DFT results

Q: What does GGA-PBEsol give for Mg2RhCoSb2 in #15?
A: The a-axis lattice constant is 8.459 Å, the unit cell dimension b is 12.39 Å and the lattice parameter c is 5.957 Å.

Task: estimate the r²SCAN result for a germanium-on-arsenic substitution (next to 2 Al and 2 In) in ordered In0.8Al0.2P0.2As0.8 in #119 (1 out of 12).
Answer: a-axis lattice constant 4.219 Å, lattice parameter c 30.09 Å, mean dopant–neighbour distance over the 4 closest atoms 2.547 Å and per-atom volume change ΔV/V0 0.279 %

Q: What does r²SCAN give for Al substituting for Si (6-fold site) in ZrNi6Si4 in P-6m2 (1 in 12)?
A: The a-axis lattice constant is 6.532 Å, the lattice parameter c is 3.601 Å, the mean dopant–neighbour distance over the 6 closest atoms is 2.384 Å and the per-atom volume change ΔV/V0 is 0.611 %.

Q: What does r²SCAN give for Ti2RuRh in #225?
A: The a-axis lattice constant is 6.150 Å.

Q: What does HSE give for Ba4SbTe2Cl in #139?
A: The a-axis lattice constant is 6.956 Å, the lattice parameter c is 14.03 Å, the density is 4.705 g cm⁻³, the average nearest-neighbor distance is 3.449 Å and the shortest interatomic contact is 3.401 Å.

Q: What does r²SCAN give for ordered Sn0.25Si0.75 in #156?
A: The a-axis lattice constant is 4.027 Å and the lattice parameter c is 20.07 Å.

Task: estimate the GGA-PBEsol result for TaV2N in #12.
Answer: a-axis lattice constant 7.925 Å, unit cell dimension b 4.362 Å, lattice parameter c 2.821 Å, density 10.18 g cm⁻³, average nearest-neighbor distance 1.998 Å and β angle of the conventional unit cell 96.60 deg

Q: What does r²SCAN give for Ga substituting for Au (8-fold site) in Ba3LaAu4 in P4/mmm (1 in 16)?
A: The a-axis lattice constant is 3.927 Å, the lattice parameter c is 15.87 Å, the mean dopant–neighbour distance over the 8 closest atoms is 3.439 Å and the per-atom volume change ΔV/V0 is 0.499 %.